Computed values

With PET-MAD-S 1.6 (machine-learned potential), we obtain for a sheet of GeIn2Te4 (in-plane εxx = εyy = +0.75%) an energy relative to the unstrained cell of 0.942 meV/atom and a mean in-plane stress, positive in tension of 0.886 N/m.
Calculations on L1₁-ordered PtCu ((0001) biaxial strain, ε = -0.5%) with PET-OMAD-S (machine-learned potential) yield an energy relative to the unstrained cell of 0.832 meV/atom and a mean in-plane stress, positive in tension of -2.021 GPa.
Calculations on tetragonal PbTiO3 in P4mm (+2.4% biaxial strain in the (100) plane) with DFT-HSE06 (remark: doubtful: it includes the strain energy of another functional's geometry) yield an energy relative to the unstrained cell of 1.769 meV/atom.
With EAM (force field), we obtain for FeCo3Ni in Cm (-1.5% biaxial strain in the (001) plane) an energy relative to the unstrained cell of 3.123 meV/atom and a mean in-plane stress, positive in tension of -3.223 GPa.
With GFN1-xTB (tight binding), we obtain for rhombohedral In5P4As in R3m, no. 160 ((0001) biaxial strain, ε = -3%) an energy relative to the unstrained cell of 17.59 meV/atom and a mean in-plane stress, positive in tension of -3.540 GPa.
Calculations on monoclinic SiGe in Cm, no. 8 (+3% uniaxial strain parallel to [100]) with DFT (LDA) yield an energy relative to the unstrained cell of 7.989 meV/atom and a uniaxial stress, positive in tension of 4.112 GPa.
Calculations on orthorhombic SrCaNi5Zn5 in Cmm2, no. 35 ([100] axis strained by +3%, remaining dimensions unchanged) with MACE-MPA-0 (machine-learned potential) yield an energy relative to the unstrained cell of 4.776 meV/atom and a uniaxial stress, positive in tension of 3.039 GPa.
Calculations on Fe2Pt3Co3 in P4mm (+2.4% biaxial strain in the (001) plane) with MACE-MPA-0 (machine-learned potential) yield an energy relative to the unstrained cell of 9.610 meV/atom and a mean in-plane stress, positive in tension of 4.112 GPa.